{"formula": "CoNiGe2Si2(11-20) surface", "sg": "R3m, rhombohedral", "case": "slab thickness = 7.8 Å", "xc": "DFT-r2SCAN", "electron work function [eV]": 5.0}
{"formula": "γ-gallium selenide", "case": "two-dimensional crystal, 2 ML", "xc": "PBE+D3(BJ)", "electron effective mass [m0]": 0.14}
{"formula": "ordered Ge0.1875Si0.8125", "sg": "Cm, monoclinic", "xc": "DFT-PBEsol", "unit cell dimension a [Å]": 25.41, "b lattice parameter [Å]": 3.882, "c [Å]": 6.711, "β (conventional cell) [deg]": 95.00}
{"formula": "ZrSn2GeSi2N8", "sg": "Pm, monoclinic", "xc": "GLLB-SC", "computed band gap [eV]": 2.9}